Computed values

formula; symmetry; system; theory; square root of the one-axis MSD of calcium atoms at 298 K calculated with r²SCAN+U [Å]
calcium copper oxide CaCu₂O₂; Pnma, No. 62; element: Ca; r2SCAN+U, harmonic; 0.102